DFT results

TiCu2Ga5 (I4/mmm, #139), -1% isotropic strain within the (001) plane by PET-OMAD-S (machine-learned potential) → ΔE vs. the undeformed cell 0.985 meV atom⁻¹, mean biaxial stress (tension positive) -0.868 GPa
ordered Hg0.25Cd0.75Se0.5Te0.5 (R3m, #160), -1% isotropic strain within the (10-10) plane by r2SCAN meta-GGA → ΔE vs. the undeformed cell 1.471 meV atom⁻¹, mean biaxial stress (tension positive) -0.647 GPa